Simulation summary

Crystal  Case  Method  Remark  Isotope shift of the harmonic wavenumber (¹⁰B in place of ¹¹B at the defect's B) [cm-1]
GaN (gallium nitride)  defect pair of a B dopant on a Ga site and a Ga interstitial, charge 0, Cs symmetry, local vibrational mode: the 4th highest of 4, in a phonon gap  r2SCAN  its lab check passed, but had no case like this  13.0